DFT results

1. amorphous InGaZnO_x (In/Ga/Zn molar ratio 3/1/1), In atom (bonded to 6 O at 2.05 to 2.36 Å), defect-free, quenched sample 7: LAK on r2SCAN geometries (remark: such values missed their lab check, which had only other elements; a learned potential made the glass) nuclear quadrupole interaction constant C_Q(¹¹⁵In) 283 MHz